First-principles data

* Rb$_{2}$CoS$_{2}$ (Ibam), P replacing S, x_P = 25%: GGA-PBEsol (remark: not the ground state) lattice parameter a 6.818 angstrom, length of lattice vector b 13.09 angstrom, lattice parameter c 6.006 angstrom, mean dopant-site bond length (CN = 2) 2.112 angstrom, volume change per atom 0.457 %
* Nb$_{2}$RuTe$_{4}$ (C2/m): HISS calculated band gap 0.00 eV
* Nb$_{2}$WSe$_{2}$Te$_{4}$ (P3m1), neutral W-on-Te antisite defect (site 4 of 4), relative to the pure elements, supercell of 36 atoms: r²SCAN (remark: doubtful: it includes the strain energy of another functional's geometry) defect formation energy 3.41 eV
* WVS2Se2 (Pm), neutral S interstitial, 24-atom cell, from the pure elements: SOGGA (remark: doubtful: it includes the strain energy of another functional's geometry) defect formation energy 1.07 eV
* Nb$_{6}$Zn$_{7}$ (R-3m): WC DOS within ~0.4 eV of E$_{F}$ 0.694 states/eV per atom
* Ni$_{2}$AgCu$_{5}$ (110) surface (Pmm2), slab thickness = 6.2 Å: GGA-PBEsol surface formation energy 1.64 J/m^2
* ordered Cs$_{0.6}$Li$_{0.4}$Br (Cm), S replacing Br (3-fold site), 1 out of 15: r²SCAN lattice parameter a 7.458 angstrom, length of lattice vector b 25.39 angstrom, lattice parameter c 4.397 angstrom, mean dopant-site bond length (CN = 3) 2.457 angstrom, volume change per atom -0.947 %
* AgGa$_{2}$AsSe$_{2}$ (F222): r²SCAN average volume per atom 24.3 Å³/atom
* ZrPtPd$_{2}$ (001) surface (Cmcm), slab thickness = 4.6 Å: r²SCAN average nearest-neighbor distance 2.659 angstrom, height difference between the highest and lowest nuclei in the film 2.376 angstrom, smallest interatomic separation 2.611 angstrom
* MgGaAlSe2S2 (C2): HSE average nearest-neighbor distance around S (CN = 3) 2.340 angstrom
* SnPt$_{3}$S$_{5}$Te$_{3}$ (P1), Se replacing Te (site 3 of 3), 1 out of 6: r2SCAN+D3(BJ) (remark: doubtful: it includes the strain energy of another functional's geometry) ΔE$_{sub}$ -0.17 eV
* Ga$_{3}$Bi (P4mm), Ge replacing Ga (next to 4 Bi and 4 Ga), 1 out of 24: HSE DOS within ~0.4 eV of E$_{F}$ 0.400 states/eV per atom